1. Au2InBi in P4/mmm: PBEsol formation energy -0.05 eV per atom